Ru (P6$_{3}$/mmc), hop of a single Hf impurity into an adjacent Ru vacancy, jump distance 2.7 Å, fractional displacement (1, 1, 0) by PBEsol + a wind-force scattering model (remark: the same calculation in r2SCAN missed its lab check; its sign is often wrong in transition metals) -> electron-wind coefficient K, the wind's effective charge times the resistivity (negative if pushed along the electron flow) (current along the jump) 54 μΩ cm
W (Im-3m), jump of one solute Pd atom into a neighboring W vacancy, 2.74 Å jump with fractional vector 0.5, 0.5, 0.5 by RPBE + a wind-force scattering model (remark: the same calculation in r2SCAN missed its lab check; its sign is often wrong in transition metals) -> electron-wind coefficient K, the wind's effective charge times the resistivity (negative if pushed along the electron flow) (current along the jump) -232 μΩ cm